We ran ωB97X-D3(BJ) on the transition state of the gas-phase protolysis SiBr2(NH2)2 + NH3 → SiBr(NH2)3 + HBr (singlet path) and found that its bond-breaking Si···Br distance is 3.65 Å, its breaking-bond Si-Br MBO is 0.06, its bond-breaking H···N distance is 1.52 Å, its breaking-bond H-N MBO is 0.22, its d(Si–N) of the forming bond is 1.75 Å and its Mayer bond order of the incipient Si···N bond is 1.06.